Computed values

Cu2ZrF8 (I422), (101) surface, 9.4 Å film
functional: r2SCAN+D3(BJ)-ATM
E_surf: 0.59 J m⁻²

HfTiN2 (P63/mmc), (11-20) surface, 7.7 Å film
functional: PET-OMAD-S (machine-learned potential)
E_surf: 2.65 J m⁻²

(1 0 0) RbO4Br surface (#62), 14.1 Å thick film
functional: PBEsol
E_surf: 0.16 J m⁻²

(11-20) SmPdP surface (#194), 4.1 Å thick film
functional: r2SCAN
E_surf: 1.29 J m⁻²